Relaxed structures from a DFT study of the aqueous cleavage of the Si-N bond of SiF3-N(CH3)SiH3 (a cluster model of SiCN) by HF2⁻; 3 further explicit waters

They can include metastable forms and fragments. Learned potentials proposed many of the starting structures.

The reactants' complex (1 C, 5 F, 13 H, 1 N, 3 O and 2 Si atoms, charge -1, singlet), relaxed in B3LYP-D4 in a continuum of water:
25
pbc="F F F"
C 1.448 -0.382 -2.392
N 0.451 -1.124 -1.572
Si -1.106 -1.368 -2.339
Si 0.891 -1.558 -0.022
F 1.15 -0.368 1.007
F 2.304 -2.312 -0.016
F -0.123 -2.574 0.661
F -1.879 -0.365 2.673
F -1.742 -0.145 0.404
O -0.641 2.146 -0.363
O 0.671 3.006 1.972
O 0.035 1.046 3.893
H 1.64 -0.912 -3.337
H 2.407 -0.282 -1.863
H 1.088 0.634 -2.624
H -1.915 -2.308 -1.54
H -1.814 -0.083 -2.543
H -0.837 -1.95 -3.68
H 0.227 2.701 1.15
H -1.812 -0.262 1.558
H 0.011 1.93 -1.046
H -0.659 0.491 3.462
H -1.043 1.278 -0.113
H 0.783 0.446 4.03
H 0.465 2.314 2.639

The products' complex (1 C, 5 F, 13 H, 1 N, 3 O and 2 Si atoms, charge -1, singlet), relaxed in B3LYP-D4 in a continuum of water:
25
pbc="F F F"
C -1.698 0.264 1.988
N -0.72 -0.094 0.924
Si 0.799 -0.936 1.463
Si 1.761 2.497 -0.718
F 1.368 3.057 0.831
F 2.225 1.968 -2.264
F 3.012 1.649 -0.075
F 2.068 4.041 -1.179
F -1.695 -1.503 -1.051
O -0.519 -3.813 -0.751
O 0.257 1.819 -0.852
O -0.514 0.063 -2.755
H -1.23 0.945 2.711
H -2.563 0.758 1.527
H -2.03 -0.647 2.503
H 1.48 -0.018 2.397
H 0.368 -2.181 2.126
H 1.579 -1.181 0.237
H -0.984 -2.941 -0.862
H -1.191 -0.694 0.173
H -0.654 -4.047 0.179
H -0.436 0.762 0.391
H 0.213 -0.436 -3.157
H -0.967 -0.583 -2.14
H 0.072 1.252 -1.647

An intermediate (1 C, 5 F, 13 H, 1 N, 3 O and 2 Si atoms, charge -1, singlet), relaxed in B3LYP-D4 in a continuum of water:
25
pbc="F F F"
C -0.266 -1.997 2.158
N -0.173 -1.414 0.785
Si 0.105 -2.663 -0.498
Si 1.031 0.133 0.626
F 2.054 1.46 0.545
F 0.046 0.916 1.667
F 2.198 -0.767 1.328
F -2.624 -0.284 0.098
F -2.512 1.858 -0.685
O 0.739 0.062 -0.983
O 1.293 2.182 -2.544
O -0.479 3.525 -0.965
H -1.129 -2.674 2.225
H -0.387 -1.191 2.893
H 0.648 -2.558 2.392
H -0.657 -2.303 -1.706
H 1.553 -2.783 -0.755
H -0.406 -3.938 0.057
H -2.557 0.772 -0.287
H 1.066 0.804 -1.558
H -1.103 -0.996 0.568
H 0.688 2.755 -2.005
H 2.173 2.574 -2.442
H -0.08 3.643 -0.09
H -1.22 2.883 -0.823

An intermediate (1 C, 5 F, 13 H, 1 N, 3 O and 2 Si atoms, charge -1, singlet), relaxed in B3LYP-D4 in a continuum of water:
25
pbc="F F F"
C -1.818 0.878 -0.778
N -0.513 0.156 -0.701
Si -0.386 -1.059 -2.033
Si 1.113 1.298 -0.478
F 2.53 2.198 -0.31
F 1.791 -0.016 0.378
F 1.674 0.64 -1.945
F 0.341 2.55 -1.303
F -0.21 0.675 2.98
O 1.483 -2.642 1.081
O 0.464 1.889 1.063
O -1.055 -1.619 1.719
H -2.65 0.166 -0.684
H -1.901 1.406 -1.736
H -1.884 1.609 0.036
H 0.808 -1.902 -1.856
H -0.437 -0.362 -3.331
H -1.598 -1.906 -1.899
H -0.563 -0.399 0.17
H 0.096 1.215 2.116
H 1.71 -1.729 0.809
H 2.037 -2.818 1.856
H -0.017 2.726 0.997
H -0.803 -0.855 2.277
H -0.21 -2.098 1.572

An intermediate (1 C, 5 F, 13 H, 1 N, 3 O and 2 Si atoms, charge -1, singlet), relaxed in B3LYP-D4 in a continuum of water:
25
pbc="F F F"
C 1.025 -2.334 -1.981
N 1.353 -1.695 -0.691
Si 3.007 -1.244 -0.38
Si 0.14 -1.378 0.492
F -1.148 -1.915 -0.448
F 1.299 -0.702 1.545
F -0.234 -2.488 1.646
F -1.669 4.033 1.428
F -3.268 3.261 -0.007
O -2.822 0.751 -0.601
O -0.7 0.132 0.626
O 0.123 2.176 1.865
H 1.939 -2.487 -2.573
H 0.341 -1.715 -2.583
H 0.554 -3.319 -1.841
H 3.621 -1.945 0.778
H 3.78 -1.64 -1.587
H 3.21 0.216 -0.194
H -1.578 0.35 0.118
H -2.473 3.655 0.71
H -3.58 0.234 -0.287
H -0.527 2.911 1.702
H -3.033 1.699 -0.382
H 0.97 2.49 1.512
H -0.329 0.957 1.136

An intermediate (1 C, 5 F, 13 H, 1 N, 3 O and 2 Si atoms, charge -1, singlet), relaxed in B3LYP-D4 in a continuum of water:
25
pbc="F F F"
C 1.668 1.454 -0.307
N 0.332 0.882 -0.644
Si -0.152 1.334 -2.322
Si -1.106 1.109 0.702
F -1.749 -0.331 0.097
F -0.35 2.501 1.284
F -1.965 2.02 -0.449
F -2.362 1.26 1.822
F -0.789 -1.929 2.743
O 0.882 -1.94 -1.081
O -0.117 0.126 1.84
O -0.382 -3.599 0.713
H 2.427 1.089 -1.016
H 1.955 1.147 0.705
H 1.635 2.55 -0.35
H -0.254 2.802 -2.422
H -1.385 0.63 -2.713
H 0.962 0.876 -3.19
H 0.47 -0.148 -0.677
H 1.829 -2.117 -0.985
H 0.442 -2.551 -0.439
H -0.485 -0.928 2.307
H 0.323 0.649 2.526
H -0.583 -3.018 1.488
H -1.248 -3.869 0.37

An intermediate (1 C, 5 F, 13 H, 1 N, 3 O and 2 Si atoms, charge -1, singlet), relaxed in B3LYP-D4 in a continuum of water:
25
pbc="F F F"
C -1.493 -1.236 -0.674
N -0.08 -1.062 -1.088
Si 0.801 -2.516 -1.536
Si 0.522 0.466 -1.664
F 2.039 -0.252 -1.973
F -0.954 1.283 -1.397
F 0.444 0.919 -3.239
F 2.059 2.983 2.672
F 1.259 1.54 -0.666
O 0.127 1.526 2.669
O -1.773 2.415 0.934
O 0.841 -0.923 1.725
H -1.777 -0.487 0.077
H -2.19 -1.151 -1.523
H -1.632 -2.228 -0.221
H 2.074 -2.682 -0.795
H 1.068 -2.628 -2.992
H -0.079 -3.654 -1.161
H 1.249 2.368 2.654
H 0.373 0.627 2.327
H -0.566 1.868 2.046
H -1.495 2.041 0.072
H -1.724 3.376 0.818
H 0.328 -1.624 2.156
H 0.579 -0.968 0.778

An intermediate (1 C, 5 F, 13 H, 1 N, 3 O and 2 Si atoms, charge -1, singlet), relaxed in B3LYP-D4 in a continuum of water:
25
pbc="F F F"
C -1.037 -1.154 0.993
N -0.538 0.218 0.655
Si -1.898 1.376 0.304
Si 0.786 0.894 1.885
F -0.243 0.629 3.112
F 1.933 1.515 2.911
F 0.72 2.295 1.056
F 1.776 -0.305 1.423
F 0.718 -0.054 -1.715
O 1.567 -2.511 -1.263
O 2.919 1.357 -1.425
O -1.588 -0.634 -2.849
H -1.553 -1.584 0.125
H -0.191 -1.8 1.26
H -1.732 -1.106 1.841
H -2.214 2.103 1.55
H -1.456 2.286 -0.767
H -3.05 0.559 -0.125
H 1.11 -2.781 -0.453
H 1.248 -1.588 -1.428
H -0.016 0.124 -0.257
H -0.707 -0.42 -2.45
H 3.366 0.974 -0.655
H -2.012 -1.215 -2.201
H 2.093 0.819 -1.528

An intermediate (1 C, 5 F, 13 H, 1 N, 3 O and 2 Si atoms, charge -1, singlet), relaxed in B3LYP-D4 in a continuum of water:
25
pbc="F F F"
C -0.588 -2.338 -0.075
N 0.142 -1.152 -0.597
Si 1.817 -1.438 -1.073
Si -0.728 0.114 -1.483
F -2.247 -0.576 -1.217
F -0.963 -0.043 -3.107
F 0.8 0.839 -1.833
F 1.794 2.067 1.544
F 0.597 3.413 0.075
O -1.966 1.03 1.876
O 0.431 0.077 1.84
O -1.25 1.511 -0.719
H -1.432 -2.023 0.552
H 0.084 -2.948 0.546
H -0.981 -2.977 -0.882
H 2.178 -2.763 -0.503
H 2.749 -0.442 -0.497
H 2.017 -1.523 -2.54
H 1.148 2.827 0.733
H -2.076 1.855 2.374
H 0.379 -0.372 0.923
H 1.05 0.922 1.727
H -0.512 0.439 2.004
H -1.878 1.3 0.927
H -0.566 2.201 -0.593

An intermediate (1 C, 5 F, 13 H, 1 N, 3 O and 2 Si atoms, charge -1, singlet), relaxed in B3LYP-D4 in a continuum of water:
25
pbc="F F F"
C -1.896 -2.603 -0.796
N -2.007 -1.188 -0.397
Si -3.037 -0.775 0.943
Si -1.128 0.062 -1.213
F -1.805 0.868 -2.486
F -1.835 1.23 -0.158
F -0.367 -0.987 -2.299
F 3.352 2.206 1.926
F 2.552 -0.178 -1.311
O 4.349 0.548 0.484
O 0.405 0.613 -0.733
O 0.726 2.461 1.164
H -2.213 -2.762 -1.839
H -0.865 -2.979 -0.698
H -2.537 -3.23 -0.159
H -3.622 -2.058 1.424
H -2.33 -0.174 2.104
H -4.184 0.105 0.597
H 0.465 1.307 -0.017
H 3.785 1.514 1.309
H 5.113 0.907 0.005
H 1.563 0.164 -1.07
H 0.171 2.283 1.939
H 3.696 0.273 -0.212
H 1.649 2.393 1.489
